Calculations on Li$_2$RuIn (#216) with HSE06 yield a density of electronic states g(E) within roughly 0.2 eV on either side of the Fermi level of 0.397 states/eV per atom, a ⟨v$_F$⟩ of 5.622 10⁵ m/s, a shear modulus (VRH average) of 28.19 GPa, a modulus of elasticity (Hill average) of 75.81 GPa, a c$_{11}$ of 96.45 GPa and a c$_{12}$ of 73.78 GPa.

With optB88-vdW, we obtain for Sc3ZnGa2 (P4/mmm) a density of electronic states g(E) within roughly 0.2 eV on either side of the Fermi level of 0.601 states/eV per atom.

Calculations on ScTiAu$_2$ (#51) with HSE06 (remark: doubtful: the cell isn't fully relaxed) yield a density of electronic states g(E) within roughly 0.2 eV on either side of the Fermi level of 0.519 states/eV per atom, a spin polarization near the Fermi level of -7.04 % and a maximum local spin moment of 1.202 μB.

With r²SCAN, we obtain for CuAl5 (Pmmm) a density of electronic states g(E) within roughly 0.2 eV on either side of the Fermi level of 0.332 states/eV per atom, a ħω_p (directional average) of 9.959 eV and a ρ$_{0λ}$ averaged over transport directions of 6.438 10⁻¹⁶ Ω m².

Calculations on ZnCuSn$_2$P$_3$Sb (#1) with LDA yield a density of electronic states g(E) within roughly 0.2 eV on either side of the Fermi level of 0.351 states/eV per atom.

Calculations on ordered Hf$_{0.5}$Zr$_{0.5}$ZnCuAl (#115) with WC yield a density of electronic states g(E) within roughly 0.2 eV on either side of the Fermi level of 0.300 states/eV per atom.

Calculations on Au2InSn2Sb (P-4m2) with r²SCAN yield a density of electronic states g(E) within roughly 0.2 eV on either side of the Fermi level of 0.393 states/eV per atom, a ħω_p (directional average) of 6.077 eV, a bare in-plane plasma frequency ω$_p$,ab of 5.870 eV, a ħω_p,c of 6.470 eV, a ρ$_{0λ}$ averaged over transport directions of 13.64 10⁻¹⁶ Ω m² and a bulk resistivity × MFP, basal plane of 14.27 10⁻¹⁶ Ω m².

Calculations on LaCoC$_2$ (#38) with revTPSS yield a density of electronic states g(E) within roughly 0.2 eV on either side of the Fermi level of 0.394 states/eV per atom and a ⟨v$_F$⟩ of 1.986 10⁵ m/s.

Calculations on Y$_2$PdCdAl$_4$ (#38) with r²SCAN yield a density of electronic states g(E) within roughly 0.2 eV on either side of the Fermi level of 0.360 states/eV per atom.

Calculations on Cu$_3$GeN (#221) with r²SCAN yield a density of electronic states g(E) within roughly 0.2 eV on either side of the Fermi level of 0.460 states/eV per atom.

With GGA-PBEsol, we obtain for AlGeSb (#164) a density of electronic states g(E) within roughly 0.2 eV on either side of the Fermi level of 0.078 states/eV per atom, a shear modulus (VRH average) of 28.36 GPa, a modulus of elasticity (Hill average) of 72.36 GPa, a c$_{11}$ of 92.33 GPa, a c$_{12}$ of 32.20 GPa and a c$_{13}$ of 32.29 GPa.

With BLYP, we obtain for MoNi$_2$Ga (#123) (with the lattice vectors of MoNi$_2$Al) a density of electronic states g(E) within roughly 0.2 eV on either side of the Fermi level of 0.916 states/eV per atom.

Calculations on PdO2F (C2221) with LDA yield a density of electronic states g(E) within roughly 0.2 eV on either side of the Fermi level of 0.484 states/eV per atom.

Calculations on V$_2$Co (#140) with GGA-PBEsol yield a density of electronic states g(E) within roughly 0.2 eV on either side of the Fermi level of 1.108 states/eV per atom, a shear modulus (VRH average) of 71.45 GPa, a modulus of elasticity (Hill average) of 193.8 GPa, a c$_{11}$ of 325.4 GPa, a c$_{12}$ of 191.6 GPa and a c$_{13}$ of 147.7 GPa.

Calculations on L1₂-ordered Pt$_3$Ag with BEEF-vdW yield a density of electronic states g(E) within roughly 0.2 eV on either side of the Fermi level of 0.996 states/eV per atom, a ħω_p (directional average) of 6.167 eV and a ρ$_{0λ}$ averaged over transport directions of 6.993 10⁻¹⁶ Ω m².

With r²SCAN, we obtain for Ta$_2$CrIr (#123) a density of electronic states g(E) within roughly 0.2 eV on either side of the Fermi level of 0.656 states/eV per atom and a ⟨v$_F$⟩ of 3.950 10⁵ m/s.